compound	case	theory	remark	energy of solution of Sm from cubic bixbyite Sm2O3, releasing monoclinic ZrO2 [eV per Sm]
a free-standing (100) film of 6 cation layers cut from polar orthorhombic (Pca21) ZrO2	polar axis c, 1×2 cell, bare, doped with 2 Sm for Zr and 1 O vacancy per 51 Å² cell, dopants in the second cation layer	one-shot HSE06 on r2SCAN+rVV10 orbitals and geometries	not checked against measurements	0.573